PbGeTe2 (R3m) (temperature: 300, doping: 19) was studied in a relaxation time of 10 fs in r²SCAN, where its peak power factor with electrons at 300 K for 10 fs equals 41.0 μW/(cm K²) and its peak power factor with holes at 300 K for 10 fs equals 31.1 μW/(cm K²).

Within DFT-r2SCAN, SrGa2O4 (strontium gallate) (Pnma) is found to have a calculated least direct gap of 3.65 eV.

double perovskite TaScSr2O6 (P2_1/c) was studied in QSGW with the vertex, where its band gap by QSGW with the vertex equals 6.63 eV and its least direct gap by QSGW with the vertex equals 6.67 eV.

Within DFT-r2SCAN, NaSi2BO6 (I4_1/a) is found to have a density of 2.63 g/cm³, an energy above competing phases of 32 meV/atom and a cohesive energy of 6.15 eV/atom.

RhRu2TcB6 (P-6m2) was studied in DFT-r2SCAN, where its density equals 8.25 g/cm³, its cohesive energy equals 6.52 eV/atom and its states at Fermi level equals 0.251 per eV per atom.

Within DFT-HSE06, SrLu2Al2O7 (Ima2) is found to have a calculated least direct gap of 5.79 eV.

Within DFT-PBEsol, RhLaNaH6 (Pmmm) is found to have a volume of 11 Å³ per atom.

As measured, RhP2 (P21/c) has an optical gap of 1.0 eV (300 K, direct, approximate). Within DFT-HSE06, arsenopyrite-type rhodium diphosphide (P2_1/c) is found to have a calculated band gap of 0.8 eV.

Within DFT-r2SCAN, Ca2ScSbO6 (R3) is found to have an electronic permittivity of 3.85, a lowest optical vibration at Γ of 116 cm⁻¹, a highest vibration at Γ, with the longitudinal shift of 766 cm⁻¹ and a mean frequency of the polar vibrations of 163 cm⁻¹.

BiPdBa (P6_3/mmc) was studied in r²SCAN+rVV10, where its density equals 8.03 g/cm³, its energy above competing phases equals 6 meV/atom, its cohesive energy equals 3.91 eV/atom and its states at Fermi level equals 0.88 per eV per atom.

CdCsP (P-6m2) was studied in DFT-HSE06, where its volume equals 33 Å³ per atom.

CaSrTe2O6 (P-1) was studied in DFT-r2SCAN, where its density-of-states mass of the electrons equals 2.08 mₑ, its electron mass in the lightest direction equals 0.83 mₑ, its electron mass in the heaviest direction equals 3.38 mₑ, its electrons' distance to the next band at their edge equals 0.20 eV, its density-of-states mass of the holes equals 7.03 mₑ and its hole mass in the lightest direction equals 2.20 mₑ.

Na2MgIn4 (R-3m) was studied in DFT-r2SCAN, where its calculated band gap equals 0.0 eV.

Ta3Ba4KS12 (P1) was studied in r²SCAN+rVV10, where its bulk modulus equals 24 GPa.

Within anisotropic Eliashberg theory in PBEsol, PdSr2LiH6 (P4/mmm) is found to have a superconducting temperature by anisotropic Eliashberg theory of 1.9 K.

Ga4La (I4/mmm) was studied in r²SCAN+rVV10, where its formation energy equals -0.6 eV per atom.

AlPS (Pnma) was studied in BEEF-vdW, where its calculated band gap equals 1.5 eV.

Within r²SCAN+rVV10, Rb2TeS4 (C2/m) is found to have a formation energy of -0.8 eV per atom.

PtLaP (P6_3/mmc) was studied in DFT-r2SCAN, where its volume equals 21 Å³ per atom.

PtCaSi (F-43m) was studied in DFT-r2SCAN, where its volume equals 21 Å³ per atom.

Within DFT-r2SCAN, LiNbPd6 (P63/mmc) is found to have a formation energy of -0.3 eV per atom.

CsBrClF (P4mm) was studied in DFT-r2SCAN, where its density equals 3.44 g/cm³, its energy above competing phases equals 13 meV/atom and its cohesive energy equals 2.61 eV/atom.

Ti3O (P6322) was studied in PET-MAD, harmonic (on a structure that the potential relaxed and DFT didn't), where its lowest optical phonon at Γ (negative if imaginary) by a learned potential equals 120 cm⁻¹, its highest phonon at Γ without the LO shift by a learned potential equals 510 cm⁻¹, its lowest phonon among the waves that double the cell (negative if imaginary) by a learned potential equals 81 cm⁻¹, its most imaginary phonon (negative, or 0 if there is none) by a learned potential equals 0 cm⁻¹, its top of the phonon spectrum by a learned potential equals 511 cm⁻¹ and its mean phonon frequency by a learned potential equals 280 cm⁻¹.

Within DFT-r2SCAN, ThBa3B24 (Im-3m) is found to have a volume of 11 Å³ per atom.

Within Boltzmann transport at a constant relaxation time (r²SCAN's bands fitted to HSE06's, with spin-orbit coupling), VAlCa2O6 (P2_1/c) (temperature: 600, bands: hse06, doping: 21) is found to have a Seebeck coefficient with 10²¹ electrons per cm³ at 600 K from the bands alone of -203 μV/K, a conductivity mass with 10²¹ electrons per cm³ at 600 K of 2.17 mₑ, a complexity factor with 10²¹ electrons per cm³ at 600 K of 3.4, a peak power factor with electrons at 600 K for 10 fs of 53.3 μW/(cm K²), a peak power factor with electrons at 600 K for 10 fs along the best axis of 55.6 μW/(cm K²) and a ratio of the best axis's peak power factor with electrons at 600 K to the worst axis's at that doping of 1.1.

Within r²SCAN+rVV10, Y2PtTe2 (R-3m) is found to have a magnetic moment of 0.0 μB per atom.

Y2Mo3Pb4 (Immm) was studied in DFT-r2SCAN, where its density equals 9.80 g/cm³, its energy above competing phases equals 216 meV/atom, its cohesive energy equals 4.17 eV/atom and its states at Fermi level equals 0.60 per eV per atom.

Within DFT-r2SCAN, AlLu3Li3Si2 (P-62m) is found to have a formation energy of -0.5 eV per atom.

SrAs2O6 (P-31m) was studied in r²SCAN+rVV10, where its calculated band gap equals 4.4 eV.

Ti2BiKO6 (R3) was studied in DFT-r2SCAN, where its volume equals 12 Å³ per atom.

Within r²SCAN, averaged at 300 K, LiCrS2 (R3m) is found to have a mean hole mass of 2.56 mₑ.

Within r²SCAN+rVV10, Pt2SrGe2 (P4/nmm) is found to have a density of 10.65 g/cm³, an energy above competing phases of 9 meV/atom, a cohesive energy of 5.31 eV/atom and a states at Fermi level of 0.42 per eV per atom.